First-principles data

TaSe2Br2 (C2/m) was studied in HSE06+D3, where its volume equals 24.0 Å³ per atom.
DyMoO$_4$ (I4$_1$/a) was studied in r²SCAN, where its volume equals 12.4 Å³ per atom.
Within r²SCAN, LaCo2B2C (I4/mmm) is found to have a volume of 11.7 Å³ per atom.
KSnBr3 (R3c) was studied in r2SCAN+rVV10, where its volume equals 36.3 Å³ per atom.
Within GGA-PBEsol, SrIrGe$_3$ (I4mm) is found to have a volume of 19.9 Å³ per atom.
Within r²SCAN, CsAu2F7 (P1) is found to have a volume of 19.2 Å³ per atom.
Within r²SCAN, LaPt (Cmcm) is found to have a volume of 25.3 Å³ per atom.
CsAgF$_6$ (R$\bar{3}$m) was studied in r2SCAN+rVV10, where its volume equals 17.4 Å³ per atom.